## Br₂O₂Sr₂Zn [C2/m]
PBEsol results
V/N: 21.3 Å³ per atom

## orthorhombic HgO, biaxial ε_∥ = -1%, (001) plane
r2SCAN+D3(BJ) results
minimum optical phonon frequency ω_min at the Γ point (imaginary modes negative): 35.66 1/cm

## AgBr₆Fr₂Mo [Fm3̄m]
optPBE-vdW results
magnetic moment: 0.30 μB/atom

## Ag4Pt2GaSi [P-6m2]
HSE06 results
E_form: -0.21 eV per atom